Calculated properties

Compound; Space group; Theory; Result
GaO₃V; Cmcm, No. 63; r²SCAN+U; "a-axis hole mass mh,a 3.1 mₑ; hole mass along the b-axis 4.1 mₑ; hole effective mass along c 5.9 mₑ"
MgRhAuZn; Pmmm; r2SCAN; "CIE L* 76; a* (CIELAB colour) 1; CIELAB b* 4; colour coordinate C* (CIELAB) 4"
Ba₃Bi₂Sb₄; C2/m, No. 12; r²SCAN+rVV10; "ε2^inter(0.5 eV) 22; ε2^inter(0.75 eV) 36; ε2^inter(1 eV) 34; ε2^inter(1.25 eV) 24; ε2^inter(1.5 eV) 17; ε2^inter(2 eV) 13"
IMnO₆Rb; P312, No. 149; r2SCAN; magnitude of the Mn spin magnetic moment with spin-orbit coupling 2.48 μB